First-principles data

As vacancy with added H near the Al2O3/As-terminated In0.5Ga0.5As(001) interface, interface 1 (Al2O3 on the upper As-terminated In0.5Ga0.5As(001) face), 1.1 Å into the In0.5Ga0.5As / HSE06 hybrid DFT (remark: one site in one model; shallow levels aren't counted) / stable charge state across the In0.5Ga0.5As band gap 2 e
N on O's site with added H near the interface of amorphous Al2O3 on β-Ga2O3(-201), 3.3 Å from interface 1 on the β-Ga2O3 side / TASK (remark: one site in one model; shallow levels aren't counted; the passivant doesn't stay bonded at the defect; includes a wider rearrangement of the stack; a charge that is stable in HSE06 wasn't tried in r2SCAN; its depth differs with its charge) / favored defect charge state with the Fermi level at EV of β-Ga2O3 5 e / preferred charge state for Fermi level at CBM (β-Ga2O3) 0.00 e
Ir(111) slab with a p(2×2) array of O adatoms in threefold fcc positions (¼ monolayer), O atom (in C4CrO4; bonded to C; one of 3 alike) of reacted Cr(CO)6 (split into C4CrO4 (on Ir), CO2 (with O from the slab, with no bond to the surface) and CO (on Ir)), adsorbed at an areal density of 0.98/nm² / PBEsol ΔSCF on r2SCAN+rVV10 geometries (remark: not checked against measurements; other products may be lower) / O 1s binding energy shift relative to O bonded to C in gas-phase Cr(CO)6 (work function of the adsorbate-free surface added) -2.11 eV
heavily doped InSb (F-43m) with 6.25% substitution of In by Sn ([Sn] = 9.0×10²⁰ cm⁻³), neutral dopant repeated periodically, cell clamped at the dopant-free r2SCAN+rVV10 lattice, SO coupling ignored / LAK on r2SCAN geometries (remark: not checked against measurements) / impurity scattering potential for electrons (rms matrix element times cell volume) at q = 0.96 Å⁻¹ and 0.72 eV from the conduction band edge 95 eV Å³